DFT results

Within r²SCAN, a Zn atom (bonded to 4 O; 3.66 Å from the defect) at an O vacancy holding one H (charge -1; as H on metal; the missing O was bonded to 2 In and 2 Zn; nearest metals In at 2.2 Å, In at 2.3 Å, Zn at 2.4 Å, Ga at 2.9 Å and Zn at 3.0 Å) in a-In–Ga–Zn–O with cation ratio In:Ga:Zn = 2:1:3 (remark: not checked against measurements; a learned potential made the glass; it may ionize in a larger cell; metals trap two of the electrons, and in HSE06 such forms are almost never as stable as charge +1; without the cell's charged background, about 0.2 eV higher per unit of positive charge; with the core hole its sign may differ) is found to have a ΔEB(Zn 1s, initial state) with respect to the pristine-film Zn average of 0.06 eV and an initial-state ΔBE(Zn 1s) vs. the same atom without the defect of 0.06 eV.
Within r²SCAN, a Zn atom (bonded to 4 O; 3.89 Å from the defect) at an O vacancy (charge +2; the missing O was bonded to 1 In and 2 Ga; nearest metals Ga at 2.6 Å, In at 2.6 Å, Ga at 2.8 Å, Ga at 3.0 Å and Ga at 3.2 Å) in a-In–Ga–Zn–O with cation ratio In:Ga:Zn = 1:4:1 (remark: not checked against measurements; a learned potential made the glass; without the cell's charged background, about 0.2 eV higher per unit of positive charge; with the core hole its sign may differ) is found to have a ΔEB(Zn 1s, initial state) with respect to the pristine-film Zn average of 0.36 eV and an initial-state ΔBE(Zn 1s) vs. the same atom without the defect of 0.18 eV.
A Zn atom (bonded to 4 O; 3.65 Å from the defect) at interstitial H (charge -1; as H on metal; nearest metals Zn at 1.7 Å, Ga at 1.8 Å, Zn at 2.2 Å, Zn at 3.0 Å and Zn at 3.1 Å) in amorphous gallium-zinc oxide (1:5 Ga:Zn) was studied in r²SCAN (remark: not checked against measurements; a learned potential made the glass; usually not the lowest form at this charge; without the cell's charged background, about 0.2 eV higher per unit of positive charge; with the core hole its sign may differ), where its ΔEB(Zn 1s, initial state) with respect to the pristine-film Zn average equals -0.06 eV and its initial-state ΔBE(Zn 1s) vs. the same atom without the defect equals -0.11 eV.
A Zn atom (bonded to 4 O; 3.63 Å from the defect) at an O vacancy holding two H (charge 0; as two H on metals; the missing O was bonded to 2 Ga and 1 Zn; nearest metals Ga at 1.7 Å, Ga at 2.9 Å, Ga at 3.1 Å, Zn at 3.6 Å and Ga at 3.7 Å) in amorphous gallium-zinc oxide (1:1 Ga:Zn) was studied in r²SCAN (remark: not checked against measurements; a learned potential made the glass; includes a lasting rearrangement of the glass; with the core hole its sign may differ), where its ΔEB(Zn 1s, initial state) with respect to the pristine-film Zn average equals 0.40 eV and its initial-state ΔBE(Zn 1s) vs. the same atom without the defect equals 0.66 eV.
A Zn atom (bonded to 3 O and 1 H; to 3 O without the defect; 1.72 Å from the defect) at interstitial H (charge -1; as H on metal; nearest metals Zn at 1.6 Å, Zn at 1.7 Å, In at 3.0 Å, Zn at 3.0 Å and In at 3.1 Å) in amorphous In-Zn oxide (In:Zn = 1:3) was studied in r²SCAN (remark: not checked against measurements; a learned potential made the glass; the structure isn't a minimum in HSE06; usually not the lowest form at this charge; without the cell's charged background, about 0.2 eV higher per unit of positive charge; with the core hole its sign may differ), where its ΔEB(Zn 1s, initial state) with respect to the pristine-film Zn average equals 0.52 eV and its initial-state ΔBE(Zn 1s) vs. the same atom without the defect equals -0.39 eV.
A Zn atom (bonded to 4 O; 2.62 Å from the defect) at interstitial H (charge +1; as a hydroxyl; nearest metals Zn at 2.4 Å, Zn at 2.6 Å, Zn at 2.6 Å, Zn at 2.8 Å and Zn at 2.9 Å) in amorphous In-Zn oxide (In:Zn = 1:5) was studied in r²SCAN (remark: not checked against measurements; a learned potential made the glass; includes a lasting rearrangement of the glass; without the cell's charged background, about 0.2 eV higher per unit of positive charge; with the core hole its sign may differ), where its ΔEB(Zn 1s, initial state) with respect to the pristine-film Zn average equals -0.11 eV and its initial-state ΔBE(Zn 1s) vs. the same atom without the defect equals -0.03 eV.
Within r²SCAN, a Zn atom (bonded to 4 O; 3.19 Å from the defect) at interstitial H (charge +1; as a hydroxyl; nearest metals Ga at 2.4 Å, Ga at 2.5 Å, Zn at 2.6 Å, Zn at 2.7 Å and Ga at 2.9 Å) in a-In–Ga–Zn–O with cation ratio In:Ga:Zn = 1:3:6 (remark: not checked against measurements; a learned potential made the glass; without the cell's charged background, about 0.2 eV higher per unit of positive charge; with the core hole its sign may differ) is found to have a ΔEB(Zn 1s, initial state) with respect to the pristine-film Zn average of -0.05 eV and an initial-state ΔBE(Zn 1s) vs. the same atom without the defect of 0.18 eV.